DFT results

Crystal  Symmetry  System  Method  Remark  Result
ordered Sn<sub>0.5</sub>Ge<sub>0.5</sub>  #119  +2% [110] uniaxial strain, lateral dimensions fixed  PBEsol  -  average nearest-neighbor distance 2.862 angstrom; shortest bond length from Ge to its first coordination sphere 2.862 angstrom; longest Ge–X distance (X = first-shell neighbor) 3.020 angstrom
ordered Mg<sub>0.5</sub>Hg<sub>0.5</sub>Br<sub>2</sub>  -  2D sheet  PBEsol  -  average nearest-neighbor distance 2.704 angstrom; thickness between the outermost atoms 3.128 angstrom; cell length a 3.912 angstrom; cell length b 6.831 angstrom; average nearest-neighbor distance at the 6-coordinate Hg site 2.804 angstrom
CaSn<sub>3</sub>Se<sub>2</sub>S<sub>2</sub>  #123  (001) biaxial strain, ε<sub>∥</sub> = +2%, ε<sub>⊥</sub> = 0  PBEsol  -  average nearest-neighbor distance 2.919 angstrom; shortest bond length from Ca to its first coordination sphere 2.919 angstrom; longest Ca–X distance (X = first-shell neighbor) 2.975 angstrom
NbHfCN  R3m  on the lattice of VHfCN  PBEsol  -  average nearest-neighbor distance 2.159 angstrom; average nearest-neighbor distance at the 6-coordinate Nb site 2.159 angstrom
Cs<sub>2</sub>BaPbBr<sub>6</sub>  #123  keeping the Cs<sub>2</sub>BaPbI<sub>6</sub> lattice  PBE  -  average nearest-neighbor distance 3.426 angstrom; average nearest-neighbor distance at the 2-coordinate Br site 3.296 angstrom
C15 ZrZn<sub>2</sub>  #227  -3% [001] uniaxial strain, lateral dimensions fixed  PBEsol  -  average nearest-neighbor distance 2.667 angstrom; shortest bond length from Zr to its first coordination sphere 2.939 angstrom; longest Zr–X distance (X = first-shell neighbor) 3.115 angstrom
Pt2Mo-type VNi<sub>2</sub>  -  (100) biaxial strain, ε<sub>∥</sub> = -1.5%, ε<sub>⊥</sub> = 0  r2SCAN  -  average nearest-neighbor distance 2.464 angstrom; shortest bond length from V to its first coordination sphere 2.465 angstrom; longest V–X distance (X = first-shell neighbor) 2.506 angstrom
LiY3Pd2Mg2  R-3m  on the lattice of LiY3Pd2Hg2  PBE  -  average nearest-neighbor distance 2.930 angstrom; average nearest-neighbor distance at the 6-coordinate Mg site 2.847 angstrom
Ru<sub>2</sub>NiCu  #8  keeping the Co<sub>2</sub>NiCu lattice  LDA  -  average nearest-neighbor distance 2.373 angstrom; average nearest-neighbor distance at the 12-coordinate Ru site 2.446 angstrom
TaNb<sub>2</sub>CN<sub>2</sub>  #71  +1.5% [010] uniaxial strain, lateral dimensions fixed  PBEsol  -  average nearest-neighbor distance 2.179 angstrom; shortest bond length from C to its first coordination sphere 2.167 angstrom; longest C–X distance (X = first-shell neighbor) 2.232 angstrom
titanium molybdenum rhenium sulfide (TiMo2ReS8)  P-6m2  +4.5% [11-20]/[1-100] shear strain  rev-vdW-DF2  -  average nearest-neighbor distance 2.399 angstrom; shortest bond length from Re to its first coordination sphere 2.381 angstrom; longest Re–X distance (X = first-shell neighbor) 2.399 angstrom
Mn<sub>2</sub>PdZn  #123  (001) biaxial strain, ε<sub>∥</sub> = +2.4%, ε<sub>⊥</sub> = 0  PBE  not the ground state  average nearest-neighbor distance 2.711 angstrom; shortest bond length from Pd to its first coordination sphere 2.725 angstrom; longest Pd–X distance (X = first-shell neighbor) 3.196 angstrom